Computed values

| Crystal | Symmetry | System | Method | Remark | Result |
|---|---|---|---|---|---|
| calcite (calcium carbonate) | - | +1.5% (10-10) biaxial strain | MGGAC | - | computed band gap 6.1 eV |
| Rb2AuF | R-3m | - | SevenNet-l3i5 (machine-learned potential) | - | energy of formation -1.4 eV/atom |
| ZrTeHBr | R3m | in the unit cell of ZrTeHI | BEEF-vdW | - | lowest optical phonon at the zone centre (negative if imaginary) 95.51 cm⁻¹ |
| Zr3ScCd4 | I4mm | - | r2SCAN | - | volume 22 Å³/atom |
| NaMgIrH6 | F-43m | - | MACE-MPA-0 (machine-learned potential) | - | energy of formation -0.4 eV/atom |
| MgZnSeS | P1 | -1.2% (001) biaxial strain | B3LYP | - | computed smallest direct gap 3.268 eV |
| CaMn2P2 | P-3m1 | +0.75% uniaxial strain parallel to [0001] | TPSS | - | net moment 0.8 μB/atom |
| ZrGe3Si2N8 | R-3m | - | PET-OMat-S (machine-learned potential) | without LO-TO splitting | top optical phonon 854 cm-1 |
| Li2RaPbSe4 | I-42m | in the unit cell of Li2RaGeSe4 | r2SCAN | doubtful | mean electronic relative permittivity 6.346; long-wavelength refractive index (mean over directions) 2.519 |
| Cu6InSn | P-6m2 | - | LDA | - | density of states within about 0.2 eV of the Fermi level 0.289 states/eV per atom |
| ZnTa2N4 | Fd-3m | - | HSE06 | - | mean electron mass 0.25 m_e |
| chalcopyrite silver indium telluride | - | uniaxially strained by +2.25% along [110], zero transverse strain | PBEsol | - | lowest optical phonon at the zone centre (negative if imaginary) 32.72 cm⁻¹ |